Relaxed structures from a DFT study of K on B's site in Al7BN8 (Cm)

They can include metastable forms and reference structures, such as a clean host or a free molecule. Learned potentials proposed many of the starting structures, and made any amorphous part.

A periodic cell (Al42B5KN48, charge -2), relaxed in r2SCAN with forces of up to 0.20 eV/Å left:
96
Lattice="9.7657 0 0.0055 4.8829 -9.1373 0.0027 -0.0177 0 -10.5579" pbc="T T T"
Al 5.01 -6.073 -10.537
Al 9.735 -6.095 -10.536
N 12.909 -6.081 -10.535
N 8.026 -3.059 -10.538
Al 9.893 -3.067 -10.533
Al 4.851 -3.046 -10.539
Al 0.032 -0.001 -10.544
N 3.114 -0.002 -10.514
Al 5.006 0 -10.549
N 10.438 -7.603 -9.713
Al 12.27 -7.587 -9.685
Al 7.393 -7.533 -9.727
Al 2.511 -1.608 -9.729
Al 7.384 -1.554 -9.688
N 5.553 -1.536 -9.717
N 5.497 -7.622 -9.626
Al 2.495 -4.606 -9.617
N 10.37 -4.604 -9.614
N 5.487 -4.536 -9.616
Al 7.377 -4.534 -9.614
N 10.38 -1.516 -9.623
N 8.186 -7.092 -8.169
N 3.304 -2.045 -8.17
Al 4.813 -7.571 -7.868
Al 9.936 -7.534 -7.916
Al 5.054 -1.604 -7.918
Al 9.694 -1.569 -7.866
N 12.68 -7.454 -7.829
N 3.02 -4.822 -7.769
Al 4.918 -4.565 -7.844
Al 9.801 -4.574 -7.842
N 7.904 -4.319 -7.765
N 7.795 -1.686 -7.833
K 7.447 -9.136 -7.074
N 5.54 -6.102 -7.006
N 10.613 -6.053 -6.972
B 12.204 -6.101 -7.014
Al 7.39 -5.969 -7.024
Al 2.508 -3.171 -7.027
N 5.73 -3.086 -6.975
B 7.32 -3.041 -7.016
N 10.424 -3.036 -7.005
N 0.138 -0.001 -7.022
N 5.467 0 -6.991
Al 7.459 -0.003 -6.967
N 12.778 -6.106 -5.379
N 7.895 -3.033 -5.382
Al 4.898 -6.108 -5.279
N 7.994 -6.102 -5.262
Al 9.88 -6.091 -5.254
N 3.113 -3.038 -5.266
Al 4.998 -3.05 -5.256
Al 9.78 -3.032 -5.279
Al 4.954 0 -5.159
N 7.884 -0.001 -5.157
Al 9.754 -0.002 -5.222
N 3.189 -0.001 -4.73
Al 2.501 -4.558 -4.387
N 5.503 -4.602 -4.363
Al 7.383 -4.582 -4.383
N 10.385 -4.538 -4.362
N 5.486 -7.605 -4.343
N 10.419 -7.571 -4.314
Al 12.258 -7.611 -4.318
Al 2.502 -1.578 -4.252
N 5.536 -1.566 -4.317
Al 7.374 -1.529 -4.321
N 10.37 -1.536 -4.341
Al 7.384 -7.562 -4.249
Al 4.96 -7.622 -2.561
Al 9.827 -7.583 -2.567
N 7.925 -4.663 -2.556
Al 4.954 -4.564 -2.588
Al 9.837 -4.575 -2.586
N 3.043 -4.479 -2.559
Al 4.944 -1.556 -2.57
Al 9.846 -1.517 -2.559
N 12.816 -7.743 -2.483
N 7.936 -1.4 -2.486
N 7.914 -7.401 -2.434
N 3.03 -1.739 -2.438
N 5.703 -0.001 -1.754
N 5.697 -6.078 -1.738
B 7.36 -6.057 -1.712
N 10.432 -6.072 -1.701
Al 12.271 -6.087 -1.693
B 2.477 -3.084 -1.716
N 5.548 -3.066 -1.704
Al 7.387 -3.054 -1.696
N 10.581 -3.061 -1.734
N 0.688 0 -1.716
Al 2.531 -0.001 -1.724
B 7.36 -0.003 -1.716
N 7.856 -6.013 -0.207
N 2.972 -3.128 -0.211
N 7.922 -0.003 -0.13

A periodic cell (Al42B5KN48, atomic moments summing to 1.4 μB), relaxed in r2SCAN with forces of up to 0.22 eV/Å left:
96
Lattice="9.7657 0 0.0055 4.8829 -9.1373 0.0027 -0.0177 0 -10.5579" pbc="T T T"
Al 0.023 -0.001 -10.553
Al 5.015 -6.071 -10.543
N 12.916 -6.093 -10.536
Al 9.899 -3.066 -10.539
N 8.034 -3.044 -10.538
N 3.117 -0.001 -10.504
Al 5.007 0.001 -10.548
Al 7.388 -7.537 -9.752
Al 2.506 -1.603 -9.752
N 10.427 -7.594 -9.703
Al 12.264 -7.594 -9.699
N 5.54 -1.543 -9.706
Al 7.377 -1.545 -9.702
N 5.501 -7.629 -9.621
Al 2.5 -4.621 -9.631
N 10.379 -4.599 -9.614
N 5.496 -4.537 -9.617
Al 7.383 -4.518 -9.628
N 10.384 -1.509 -9.617
N 8.152 -7.125 -8.143
N 3.268 -2.016 -8.143
Al 4.8 -7.519 -7.9
Al 9.935 -7.528 -7.917
Al 5.051 -1.611 -7.92
Al 9.677 -1.619 -7.897
N 12.683 -7.492 -7.814
N 3.034 -4.827 -7.78
Al 4.935 -4.576 -7.849
Al 9.818 -4.566 -7.845
N 7.918 -4.317 -7.776
N 7.792 -1.652 -7.819
K 2.517 -0.004 -7.086
N 5.548 -6.11 -6.999
N 10.617 -6.056 -6.976
B 12.209 -6.098 -6.99
Al 7.389 -5.943 -7.001
Al 2.505 -3.198 -7.006
N 5.731 -3.085 -6.982
B 7.323 -3.042 -6.996
N 10.429 -3.028 -6.997
N 0.127 0.001 -7.012
N 5.395 -0.002 -6.996
Al 7.322 -0.003 -6.968
N 12.775 -6.107 -5.387
N 7.891 -3.034 -5.39
Al 4.896 -6.097 -5.273
N 8 -6.101 -5.259
N 3.119 -3.041 -5.264
Al 5.004 -3.05 -5.251
Al 9.777 -3.043 -5.271
Al 9.886 -6.092 -5.248
Al 4.946 -0.001 -5.16
N 7.894 -0.001 -5.207
Al 9.754 -0.001 -5.151
N 3.152 -0.004 -4.767
Al 2.504 -4.559 -4.376
N 5.507 -4.6 -4.363
Al 7.387 -4.581 -4.372
N 10.389 -4.541 -4.362
N 5.492 -7.597 -4.344
N 10.414 -7.589 -4.321
Al 12.258 -7.612 -4.324
N 5.529 -1.551 -4.324
Al 7.374 -1.529 -4.327
N 10.374 -1.542 -4.343
Al 7.382 -7.536 -4.233
Al 2.498 -1.607 -4.239
Al 4.964 -7.62 -2.553
Al 9.844 -7.584 -2.56
Al 4.966 -4.561 -2.586
Al 9.847 -4.578 -2.584
N 3.053 -4.471 -2.553
Al 4.961 -1.554 -2.562
Al 9.848 -1.518 -2.551
N 12.821 -7.747 -2.497
N 7.935 -4.67 -2.549
N 7.94 -1.394 -2.501
N 7.929 -7.419 -2.432
N 3.046 -1.722 -2.436
N 5.713 -6.08 -1.738
B 7.367 -6.053 -1.714
N 10.446 -6.073 -1.707
Al 12.282 -6.089 -1.699
B 2.481 -3.091 -1.72
N 5.564 -3.064 -1.709
Al 7.399 -3.052 -1.7
N 10.596 -3.058 -1.735
N 0.692 0 -1.714
Al 2.533 -0.001 -1.711
N 5.71 0 -1.749
B 7.361 -0.002 -1.725
N 7.87 -6.01 -0.194
N 2.989 -3.125 -0.198
N 7.917 -0.001 -0.135
Al 9.769 -6.083 0.004
Al 4.886 -3.055 0.001

A periodic cell (Al42B5KN48, charge +2, atomic moments summing to 1.4 μB), relaxed in r2SCAN with forces of up to 0.34 eV/Å left:
96
Lattice="9.7657 0 0.0055 4.8829 -9.1373 0.0027 -0.0177 0 -10.5579" pbc="T T T"
Al 4.997 -6.08 -10.548
N 12.899 -6.083 -10.549
Al 2.237 -1.565 -10.451
Al 4.99 -0.001 -10.547
Al 7.383 -1.553 -9.831
N 5.497 -7.631 -9.655
Al 7.38 -7.555 -9.721
N 10.413 -7.597 -9.718
Al 12.252 -7.567 -9.683
Al 12.223 -4.634 -9.651
N 5.484 -1.562 -9.675
N 10.342 -1.538 -9.688
Al 7.354 -4.56 -9.645
N 10.342 -4.624 -9.633
N 5.49 -4.549 -9.633
N 8.102 -7.359 -8.075
Al 4.909 -7.564 -7.893
Al 9.911 -7.577 -7.929
N 12.777 -7.36 -7.855
N 3.064 -4.723 -7.861
Al 4.955 -4.598 -7.873
Al 9.751 -4.612 -7.888
N 7.763 -1.681 -7.935
Al 5.84 -1.554 -7.882
Al 9.651 -1.599 -7.931
N 7.879 -4.409 -7.771
K 2.732 -0.744 -7.718
N 10.646 -9.08 -7.105
N 0.125 -0.04 -7.054
Al 12.602 -9.05 -7.02
N 5.546 -6.1 -7.001
Al 7.386 -6.103 -7.021
B 12.206 -6.143 -7.04
N 10.611 -6.049 -7.007
N 5.699 -3.123 -6.968
N 10.381 -3.045 -7.036
B 7.307 -3.22 -6.935
Al 2.289 -3.588 -6.749
N 8.493 -9.039 -5.626
N 12.75 -6.055 -5.422
N 7.846 -3.066 -5.428
Al 10.317 -9.11 -5.311
Al 4.861 -6.069 -5.308
N 7.984 -6.097 -5.261
Al 9.869 -6.105 -5.264
Al 9.702 -3.052 -5.285
N 12.75 -9.132 -5.17
N 3.076 -3.033 -5.235
Al 4.972 -3.03 -5.247
Al 0.032 0 -5.229
N 2.64 -0.013 -4.813
N 5.464 -4.584 -4.366
Al 7.342 -4.59 -4.391
N 10.381 -4.531 -4.387
N 5.375 -7.555 -4.33
N 10.454 -7.567 -4.328
Al 12.312 -7.58 -4.312
Al 2.489 -4.6 -4.309
N 10.249 -1.584 -4.318
N 5.525 -1.538 -4.339
Al 7.397 -1.539 -4.319
Al 7.233 -7.404 -4.224
Al 2.331 -1.713 -4.17
Al 9.852 -7.579 -2.593
N 7.905 -4.666 -2.574
Al 4.958 -4.566 -2.584
Al 9.811 -4.581 -2.605
Al 4.956 -1.538 -2.579
N 12.791 -7.742 -2.478
Al 4.91 -7.613 -2.539
N 7.927 -7.393 -2.499
N 3.035 -4.466 -2.529
Al 9.775 -1.516 -2.534
N 7.895 -1.4 -2.481
N 3.012 -1.697 -2.424
Al 7.407 -9.031 -1.799
N 10.563 -9.133 -1.75
B 12.202 -9.123 -1.729
N 5.701 -6.082 -1.746
N 10.421 -6.064 -1.731
Al 12.249 -6.103 -1.683
B 7.345 -6.044 -1.716
B 2.473 -3.16 -1.748
N 5.523 -3.054 -1.719
Al 7.352 -3.071 -1.733
N 10.589 -3.058 -1.727
N 0.683 -0.008 -1.717
N 12.76 -9.123 -0.157
N 7.857 -6.042 -0.204
N 3.001 -3.167 -0.183
Al 4.864 -9.094 -0.002
N 8.002 -9.13 -0.022
Al 9.748 -6.113 -0.022
Al 4.889 -3.073 0.004
N 8.001 -3.09 -0.021
Al 9.83 -3.133 0.001

A periodic cell (Al42B5KN48, charge -1, atomic moments summing to 0.7 μB), relaxed in r2SCAN with forces of up to 0.19 eV/Å left:
96
Lattice="9.7657 0 0.0055 4.8829 -9.1373 0.0027 -0.0177 0 -10.5579" pbc="T T T"
Al 4.864 -3.053 -10.551
Al 5.006 -0.002 -10.55
Al 5.016 -6.075 -10.543
Al 9.747 -6.09 -10.549
N 12.914 -6.093 -10.536
Al 9.899 -3.066 -10.54
N 8.032 -3.048 -10.538
Al 0.031 -0.002 -10.55
N 3.117 -0.003 -10.51
N 10.432 -7.6 -9.706
Al 12.265 -7.596 -9.694
Al 7.4 -7.532 -9.737
Al 2.518 -1.611 -9.739
N 5.548 -1.541 -9.711
Al 7.381 -1.546 -9.697
N 5.501 -7.628 -9.622
Al 2.498 -4.617 -9.628
N 10.376 -4.601 -9.616
N 5.494 -4.541 -9.619
Al 7.383 -4.525 -9.624
N 10.386 -1.513 -9.62
N 8.157 -7.102 -8.157
N 3.279 -2.041 -8.159
Al 4.804 -7.519 -7.898
Al 9.903 -7.533 -7.921
Al 5.025 -1.61 -7.924
Al 9.684 -1.62 -7.896
N 12.69 -7.489 -7.814
N 3.029 -4.837 -7.777
Al 4.931 -4.566 -7.847
Al 9.814 -4.574 -7.844
N 7.913 -4.307 -7.772
N 7.804 -1.653 -7.819
K 2.486 -0.006 -7.097
N 5.544 -6.102 -7.001
N 10.616 -6.066 -6.978
B 12.204 -6.103 -7.004
Al 7.395 -5.955 -7.015
Al 2.512 -3.188 -7.019
N 5.735 -3.077 -6.981
B 7.322 -3.042 -7.007
N 10.428 -3.036 -6.998
N 0.123 0 -7.016
N 5.413 -0.002 -6.997
Al 7.324 -0.003 -6.968
N 12.776 -6.107 -5.38
N 7.894 -3.033 -5.383
Al 4.897 -6.099 -5.275
N 8.001 -6.099 -5.262
Al 9.886 -6.093 -5.252
N 3.119 -3.043 -5.266
Al 5.003 -3.049 -5.255
Al 9.779 -3.041 -5.272
Al -0.006 -0.001 -5.162
Al 4.915 -0.002 -5.163
N 7.899 -0.003 -5.202
N 3.149 -0.002 -4.764
Al 2.506 -4.556 -4.38
N 5.509 -4.599 -4.365
Al 7.389 -4.585 -4.378
N 10.391 -4.541 -4.362
N 5.489 -7.597 -4.342
N 10.416 -7.589 -4.323
Al 12.257 -7.613 -4.327
N 5.533 -1.551 -4.326
Al 7.374 -1.529 -4.329
N 10.373 -1.542 -4.341
Al 7.389 -7.552 -4.245
Al 2.507 -1.59 -4.248
Al 4.968 -7.619 -2.556
Al 9.838 -7.586 -2.565
N 7.936 -4.664 -2.553
Al 4.965 -4.562 -2.59
Al 9.847 -4.579 -2.586
N 3.054 -4.479 -2.557
Al 4.955 -1.555 -2.568
Al 9.852 -1.521 -2.554
N 12.822 -7.749 -2.497
N 7.942 -1.394 -2.498
N 7.925 -7.408 -2.434
N 3.041 -1.734 -2.437
N 5.708 -0.001 -1.752
N 5.706 -6.078 -1.739
B 7.37 -6.058 -1.714
N 10.444 -6.076 -1.706
Al 12.281 -6.091 -1.699
B 2.487 -3.083 -1.718
N 5.56 -3.064 -1.708
Al 7.397 -3.052 -1.701
N 10.589 -3.061 -1.736
N 0.693 -0.001 -1.715
Al 2.537 -0.002 -1.716
B 7.364 -0.003 -1.727
N 7.867 -6.012 -0.205
N 2.984 -3.132 -0.208
N 7.922 -0.003 -0.133

A periodic cell (Al42B5KN48, charge +1, atomic moments summing to 0.7 μB), relaxed in r2SCAN with forces of up to 0.13 eV/Å left:
96
Lattice="9.7657 0 0.0055 4.8829 -9.1373 0.0027 -0.0177 0 -10.5579" pbc="T T T"
Al 0.018 0.001 -10.554
N 8.003 -9.131 -10.503
Al 5.015 -6.072 -10.548
N 12.914 -6.096 -10.542
Al 9.896 -3.064 -10.545
N 8.03 -3.042 -10.544
Al 7.38 -7.538 -9.758
Al 2.497 -1.588 -9.763
N 10.419 -7.59 -9.705
Al 12.262 -7.597 -9.702
N 5.532 -1.544 -9.705
Al 7.375 -1.544 -9.706
N 5.497 -7.626 -9.623
Al 2.501 -4.628 -9.637
N 10.38 -4.597 -9.618
N 5.492 -4.538 -9.618
Al 7.379 -4.511 -9.636
N 10.378 -1.509 -9.621
N 8.151 -7.118 -8.152
N 3.258 -2.022 -8.153
Al 4.796 -7.52 -7.908
Al 9.938 -7.533 -7.919
Al 5.048 -1.608 -7.921
Al 9.677 -1.626 -7.905
N 12.68 -7.498 -7.816
N 3.042 -4.832 -7.784
Al 4.943 -4.581 -7.848
Al 9.832 -4.565 -7.848
N 7.931 -4.32 -7.784
N 7.794 -1.659 -7.819
K 7.407 -9.124 -7.051
N 5.546 -6.116 -7.002
N 10.611 -6.06 -6.979
B 12.204 -6.098 -6.992
Al 7.386 -5.944 -6.996
Al 2.501 -3.204 -7.001
N 5.724 -3.083 -6.983
B 7.318 -3.043 -6.999
N 10.427 -3.027 -7
N 0.144 -0.003 -7.014
N 5.394 -0.003 -6.995
Al 7.317 -0.008 -6.975
N 12.77 -6.106 -5.393
N 7.881 -3.044 -5.395
Al 4.893 -6.105 -5.274
N 8.003 -6.109 -5.261
N 3.118 -3.042 -5.263
Al 9.773 -3.045 -5.274
Al 9.887 -6.09 -5.246
Al 5.002 -3.058 -5.249
Al 4.95 -0.006 -5.16
N 7.894 -0.007 -5.218
Al 9.752 -0.004 -5.147
N 3.155 -0.012 -4.728
Al 2.502 -4.56 -4.376
N 5.505 -4.607 -4.366
Al 7.383 -4.592 -4.371
N 10.389 -4.539 -4.365
N 5.491 -7.604 -4.344
N 10.411 -7.594 -4.325
Al 12.259 -7.614 -4.331
N 5.528 -1.555 -4.327
Al 7.375 -1.534 -4.33
N 10.367 -1.544 -4.341
Al 7.375 -7.53 -4.225
Al 2.485 -1.623 -4.235
Al 4.966 -7.619 -2.552
Al 9.853 -7.585 -2.559
Al 4.967 -4.563 -2.588
Al 9.846 -4.579 -2.588
Al 4.971 -1.555 -2.561
N 12.823 -7.748 -2.506
N 7.934 -4.678 -2.548
N 3.052 -4.465 -2.547
Al 9.846 -1.521 -2.548
N 7.94 -1.395 -2.507
N 7.94 -7.423 -2.432
N 3.054 -1.711 -2.431
N 5.712 -0.001 -1.752
Al 7.412 -9.134 -1.704
N 5.716 -6.079 -1.738
N 10.451 -6.072 -1.713
Al 12.285 -6.093 -1.707
B 7.361 -6.049 -1.716
B 2.469 -3.097 -1.723
N 5.568 -3.068 -1.714
Al 7.402 -3.052 -1.709
N 10.596 -3.061 -1.737
N 0.688 -0.001 -1.714
B 7.361 -0.002 -1.73
N 7.877 -6.002 -0.194
N 2.995 -3.117 -0.202
N 7.909 -0.001 -0.141
Al 9.908 -9.136 0.005
Al 9.776 -6.079 -0.008
Al 4.896 -3.056 -0.009

A periodic cell (Al42B5KN48, charge +1, atomic moments summing to 0.7 μB), relaxed in r2SCAN with forces of up to 0.19 eV/Å left:
96
Lattice="9.7657 0 0.0055 4.8829 -9.1373 0.0027 -0.0177 0 -10.5579" pbc="T T T"
Al 0.015 -0.004 -10.551
Al 5.012 -6.072 -10.546
N 12.915 -6.094 -10.543
Al 9.9 -3.064 -10.546
N 8.036 -3.045 -10.547
N 3.115 -0.005 -10.5
Al 5.004 -0.004 -10.546
Al 7.373 -7.551 -9.768
N 10.414 -7.588 -9.703
Al 12.259 -7.592 -9.707
Al 2.502 -1.603 -9.744
N 5.538 -1.547 -9.706
Al 7.377 -1.549 -9.708
N 5.496 -7.629 -9.623
Al 2.497 -4.622 -9.639
N 10.379 -4.599 -9.621
N 5.492 -4.538 -9.623
Al 7.375 -4.508 -9.64
N 10.381 -1.511 -9.622
N 8.149 -7.132 -8.135
N 3.259 -2.001 -8.131
Al 4.794 -7.519 -7.906
Al 9.964 -7.538 -7.916
Al 4.932 -4.577 -7.856
Al 9.831 -4.554 -7.852
Al 5.045 -1.618 -7.926
Al 9.685 -1.621 -7.904
N 12.677 -7.495 -7.82
N 3.031 -4.824 -7.786
N 7.927 -4.33 -7.79
N 7.796 -1.66 -7.82
N 5.018 -9.136 -7.012
K 7.414 -9.128 -7.048
N 5.541 -6.111 -7.004
N 10.608 -6.055 -6.981
B 12.203 -6.095 -6.998
Al 7.372 -5.924 -6.992
Al 2.502 -3.196 -7.011
N 5.73 -3.088 -6.987
B 7.323 -3.046 -7.004
N 10.427 -3.027 -6.998
N 5.403 -0.006 -7.001
Al 7.332 -0.01 -6.98
N 12.765 -6.111 -5.395
N 7.884 -3.038 -5.395
Al 4.887 -6.099 -5.279
N 7.999 -6.106 -5.263
Al 9.886 -6.088 -5.25
Al 5.003 -3.056 -5.257
N 3.117 -3.043 -5.268
Al 9.773 -3.043 -5.277
Al 5.011 -0.005 -5.179
N 7.878 -0.005 -5.21
Al 9.734 -0.002 -5.154
N 3.172 -0.004 -4.735
N 5.49 -7.605 -4.351
Al 2.503 -4.564 -4.379
N 5.506 -4.605 -4.369
Al 7.385 -4.58 -4.371
N 10.388 -4.539 -4.367
N 10.404 -7.594 -4.322
Al 12.255 -7.61 -4.322
N 5.522 -1.551 -4.324
Al 7.373 -1.536 -4.324
N 10.373 -1.536 -4.349
Al 7.359 -7.491 -4.211
Al 2.477 -1.657 -4.223
Al 4.961 -7.624 -2.551
Al 9.857 -7.589 -2.551
Al 4.968 -4.561 -2.591
Al 9.852 -4.579 -2.59
N 3.054 -4.463 -2.556
Al 4.973 -1.554 -2.554
N 12.821 -7.746 -2.503
N 7.937 -4.684 -2.546
Al 9.845 -1.516 -2.55
N 7.94 -1.396 -2.505
N 7.941 -7.442 -2.432
N 3.058 -1.7 -2.443
N 5.716 -6.084 -1.741
B 7.361 -6.053 -1.713
N 10.45 -6.073 -1.715
Al 12.285 -6.085 -1.705
B 2.477 -3.094 -1.719
N 5.566 -3.067 -1.714
Al 7.4 -3.056 -1.705
N 10.599 -3.056 -1.743
N 0.688 -0.001 -1.711
Al 2.525 -0.006 -1.693
N 5.714 -0.001 -1.745
B 7.362 -0.002 -1.724
N 7.877 -6.019 -0.184
N 2.988 -3.121 -0.201
N 7.91 -0.001 -0.136
Al 9.778 -6.076 -0.01
Al 4.886 -3.056 -0.006

A periodic cell (Al42B5KN48, charge +3, atomic moments summing to 0.7 μB), relaxed in r2SCAN with forces of up to 0.64 eV/Å left:
96
Lattice="9.7657 0 0.0055 4.8829 -9.1373 0.0027 -0.0177 0 -10.5579" pbc="T T T"
Al 9.734 -6.123 -10.546
N 12.853 -6.074 -10.537
Al 4.855 -3.071 -10.515
N 7.974 -3.096 -10.548
Al 9.806 -3.138 -10.546
Al 4.973 -0.012 -10.501
Al 2.236 -1.568 -10.354
Al 7.148 -7.601 -9.991
Al 7.347 -1.583 -9.784
N 5.342 -7.642 -9.673
Al 12.29 -7.598 -9.745
N 10.318 -1.542 -9.665
N 10.42 -7.607 -9.64
N 5.468 -4.564 -9.603
Al 7.33 -4.558 -9.645
N 10.325 -4.632 -9.607
Al 12.196 -4.63 -9.63
N 5.455 -1.561 -9.595
N 7.676 -7.239 -8.162
N 8.721 -7.799 -7.971
Al 4.807 -7.593 -7.88
Al 4.917 -4.6 -7.852
Al 9.758 -4.592 -7.863
N 7.742 -1.733 -7.866
Al 9.653 -1.614 -7.917
Al 10.597 -7.634 -7.767
N 12.616 -7.456 -7.81
N 3.048 -4.783 -7.828
N 7.888 -4.416 -7.782
Al 5.795 -1.585 -7.796
K 2.724 -0.85 -7.373
N 0.109 -0.047 -7.052
N 5.463 -6.13 -6.985
N 10.39 -3.044 -7.016
B 12.243 -6.085 -6.942
N 10.637 -5.981 -6.931
Al 7.246 -5.881 -6.876
N 5.711 -3.175 -6.933
B 7.331 -3.175 -6.923
Al 7.731 -0.037 -6.859
N 5.726 -0.07 -6.844
Al 2.266 -3.659 -6.693
N 12.754 -6.087 -5.377
N 7.865 -3.072 -5.395
N 7.999 -6.1 -5.259
Al 4.872 -6.128 -5.234
Al 9.873 -6.101 -5.214
N 3.109 -3.076 -5.235
Al 4.993 -3.078 -5.207
Al 9.737 -3.03 -5.238
Al 0.092 -0.016 -5.202
Al 4.933 -0.025 -5.148
N 7.995 -0.023 -5.074
N 3.107 -0.034 -4.968
Al 12.251 -7.654 -4.297
N 5.502 -7.606 -4.333
Al 7.386 -7.598 -4.322
N 10.405 -7.604 -4.311
Al 2.497 -4.583 -4.264
N 5.484 -4.627 -4.331
Al 7.36 -4.613 -4.33
N 10.386 -4.537 -4.349
Al 2.495 -1.581 -4.265
N 5.506 -1.578 -4.29
N 10.384 -1.57 -4.329
Al 7.353 -1.527 -4.298
Al 4.947 -7.637 -2.566
Al 9.832 -7.599 -2.561
Al 4.963 -4.578 -2.553
Al 9.823 -4.594 -2.569
Al 9.825 -1.534 -2.566
N 12.799 -7.756 -2.466
N 7.916 -7.409 -2.485
N 7.914 -4.696 -2.526
N 3.042 -4.476 -2.493
Al 4.95 -1.573 -2.536
N 7.916 -1.426 -2.469
N 3.02 -1.737 -2.419
Al 7.419 -9.098 -1.851
N 5.698 -6.104 -1.719
B 7.343 -6.067 -1.747
N 10.415 -6.091 -1.693
Al 12.245 -6.115 -1.69
B 2.465 -3.141 -1.745
N 5.53 -3.076 -1.665
Al 7.359 -3.077 -1.712
N 10.588 -3.072 -1.705
N 0.693 -0.026 -1.702
N 5.671 -0.014 -1.712
B 7.316 -0.022 -1.73
N 7.853 -6.06 -0.156
N 2.992 -3.158 -0.133
N 7.838 -0.032 -0.146
N 7.98 -9.132 -0.011
Al 4.944 -6.049 -0.003
Al 9.689 -0.017 -0.03
